Crystal  Space group  Case  Method  Remark  Relative energy vs. the run started from ferromagnetic order [meV per Fe atom]
Fe5Pt6Pd  Cmmm  no spin  PBEsol  doubtful  571.3
PbSnFe  Ima2, orthorhombic  spin polarisation off  BLYP  doubtful: it includes the strain energy of another functional's geometry  595.6
Zn₄FeSc₂Ge₂  I4/mmm, tetragonal  spin polarisation off  HSE06  doubtful: it includes the strain energy of another functional's geometry  1765
Sn₂Fe  Fddd, orthorhombic  spin polarisation off  AM05  doubtful: it includes the strain energy of another functional's geometry  50.73